First-principles data

According to r2SCAN+rVV10 with HSE06 band edges, interstitial H in SnBa5Te6 [C2/m] (at the chemical potential limit most favorable to the defect) has a defect formation energy E^f for a mid-gap Fermi level of 1.61 eV.
At the r2SCAN+rVV10 with HSE06 band edges level, a Zn-site vacancy in ZnCu2GeTe3S [Cm] (at the chemical potential limit most favorable to the defect) shows a defect formation energy E^f for a mid-gap Fermi level of 0.45 eV.
According to r2SCAN with HSE06 band edges, the F self-interstitial in TaSrF7 [P2_1/m] (at the chemical potential limit most favorable to the defect) (remark: further charges may be stable) has a defect formation energy E^f for a mid-gap Fermi level of 0.27 eV.
According to r2SCAN with HSE06 band edges, substitutional Br in diamond-cubic Ge [Fd-3m] (at the chemical potential limit most favorable to the defect) (remark: further charges may be stable) has a defect formation energy E^f for a mid-gap Fermi level of 3.81 eV.
According to r2SCAN with HSE06 band edges, a F substitutional on O in thenardite-type Ag2SO4 (at the chemical potential limit most favorable to the defect) has a defect formation energy E^f for a mid-gap Fermi level of 1.27 eV.
According to r2SCAN with HSE06 band edges, O vacancy in ScVO2(SeO3)2 [P21/c] (site 4e at 0.5 0.57 0.97, in the growth that favours it most) has a defect formation energy E^f for a mid-gap Fermi level of 2.19 eV.
According to r2SCAN with HSE06 band edges, a Mg substitutional on Cu in Al2Cu2TeS3 [C2] (at the chemical potential limit most favorable to the defect) (remark: further charges may be stable) has a defect formation energy E^f for a mid-gap Fermi level of 0.67 eV.
At the r2SCAN with HSE06 band edges level, a F substitutional on O in LiZn(CO3)(OH) [Pmn2_1] (Wyckoff position 2a at (0, 0.53, 0.94), chemical potentials most favourable to the defect) shows a defect formation energy E^f for a mid-gap Fermi level of 1.56 eV.
At the r2SCAN+rVV10 with HSE06 band edges level, interstitial Nb in Au3NbTe4 [P-43m] (in the growth that favours it most) shows a defect formation energy E^f for a mid-gap Fermi level of 3.27 eV.
According to r2SCAN with HSE06 band edges, an O substitutional on P in AlGa7P8 [F-43m] (Wyckoff site 16e at 0.38, 0.38, 0.38, growth conditions giving the lowest defect formation energy) has a defect formation energy E^f for a mid-gap Fermi level of 3.42 eV.
According to r2SCAN with HSE06 band edges, interstitial H in orthorhombic perovskite TiCaO3 (at the chemical potential limit most favorable to the defect) (remark: By its imaginary polar vibration the perfect crystal would distort at 0 K, and these numbers are for the undistorted form) has a defect formation energy E^f for a mid-gap Fermi level of 0.19 eV.
At the r2SCAN with HSE06 band edges level, Ba vacancy in Ba2LaBiO6 [C2/m] (in the growth that favours it most) shows a defect formation energy E^f for a mid-gap Fermi level of 2.38 eV.
At the r2SCAN+rVV10 with HSE06 band edges level, an Au-site vacancy in AuSeO3Cl [P-1] (1a site (0, 0, 0), in equilibrium with the host's decomposition products) (remark: further charges may be stable) shows a defect formation energy E^f for a mid-gap Fermi level of 3.80 eV.
According to r2SCAN+rVV10 with HSE06 band edges, Cl on O's site in BiO(IO3) [Pca21] (site 4a at 0.15 0.7 0.23, in equilibrium with the phases into which the crystal would decompose) has a defect formation energy E^f for a mid-gap Fermi level of 2.31 eV.
According to r2SCAN with HSE06 band edges, a Pb substitutional on Bi in SnBi12O20 [I23] (at the chemical potential limit most favorable to the defect) has a defect formation energy E^f for a mid-gap Fermi level of 0.34 eV.
According to r2SCAN+rVV10 with HSE06 band edges, the S self-interstitial in Cd5SeS4 [R3m] (at the chemical potential limit most favorable to the defect) has a defect formation energy E^f for a mid-gap Fermi level of 1.58 eV.
At the r2SCAN with HSE06 band edges level, a Cl substitutional on O in Mo2Ag2O7 [P-1] (Wyckoff position 2i (0.17, 0.05, 0.67), chemical potentials set by the decomposition products) shows a defect formation energy E^f for a mid-gap Fermi level of 1.48 eV.
According to r2SCAN with HSE06 band edges, antisite S on the Sn sublattice in SnKPS4 [P2_1/c] (at the chemical potential limit most favorable to the defect) (remark: further charges may be stable) has a defect formation energy E^f for a mid-gap Fermi level of 0.57 eV.
At the r2SCAN with HSE06 band edges level, a S substitutional on O in Pt3ZnO6 [Cmmm] (defect at 8p (0.21, 0.37, 0), chemical potentials at which the host's decomposition phases coexist) shows a defect formation energy E^f for a mid-gap Fermi level of 3.69 eV.
According to r2SCAN+rVV10 with HSE06 band edges, a Mg substitutional on In in In2AgSbTe2 [Cmc2_1] (at the chemical potential limit most favorable to the defect) has a defect formation energy E^f for a mid-gap Fermi level of 0.46 eV.
At the r2SCAN with HSE06 band edges level, Sb on Ge's site in PtIn6Ge2O9 [Fm-3m] (in the growth that favours it most) shows a defect formation energy E^f for a mid-gap Fermi level of 2.84 eV.
According to r2SCAN+rVV10 with HSE06 band edges, interstitial H in Sn2TeSe6 [C2/m] (at the chemical potential limit most favorable to the defect) has a defect formation energy E^f for a mid-gap Fermi level of 1.15 eV.
According to r2SCAN with HSE06 band edges, a Cs-site vacancy in LiCsSO4 [Pnma] (at the chemical potential limit most favorable to the defect) (remark: further charges may be stable; The perfect crystal gains by a distortion that a defect or a carrier set off in another calculation, so it is probably unstable at 0 K, and these numbers are for the undistorted form) has a defect formation energy E^f for a mid-gap Fermi level of -0.80 eV.
At the r2SCAN+rVV10 with HSE06 band edges level, interstitial H in GeO [Pca21] (in the growth that favours it most) (remark: further charges may be stable) shows a defect formation energy E^f for a mid-gap Fermi level of 1.67 eV.